w-Al₀.₇₅Sc₀.₂₅N:(Zn,O) with Zn substituting 4.17% of cations and O substituting 4.17% of anions (stress-free, one quasi-random Al34Sc12Zn2N46O2 cell, uniform polarization reversal through the layered hexagonal structure) was studied in r2SCAN meta-GGA (remark: the same calculation in r2SCAN+rVV10 missed its lab check; real films switch at far lower fields), where its intrinsic coercive field from max. dE/dP along the path, forward switching equals 19.5 MV/cm and its intrinsic coercive field for backward switching, from the steepest slope of the energy path equals 18.8 MV/cm.

the gas-phase dissociation GaPhCl2⁻ → GaCl2⁻ + Ph was studied in ωB97M-V//ωB97X-D3(BJ) (remark: not checked against measurements), where its energy change on dissociation at 0 K equals 1.83 eV.

the decomposition of surface-bound CCHCHCCCHO to surface-bound CCHCHCCCO and hydrogen adatom on Rh(211) was studied in rev-vdW-DF2, where its C–H distance in the transition state, breaking bond equals 1.53 Å, its absolute value of the transition-state imaginary frequency, frozen slab equals 721 1/cm, its net Bader charge of the adsorbate at the transition state equals -1.01 e and its E_ZPE(TS) − E_ZPE(IS) equals -0.15 eV.

A surface O atom (bonded to Al, and to Hf of the adsorbate; 2.1 Å above the adsorbate-free surface's top heavy atom) beside the adsorbed product of the step HfCl3* → HfCl2* + Cl* (earlier: HfCl4 dissociates at its bond to Cl) on bare α-Al2O3(0001) (coverage 0.73 per nm²) was studied in r²SCAN on r²SCAN+rVV10 geometries (remark: the product may have lower forms), where its net Bader charge of the oxygen atom in the ground state equals -1.34 e and its Bader charge on core-ionised O, counting the hole's positive charge equals -0.77 e.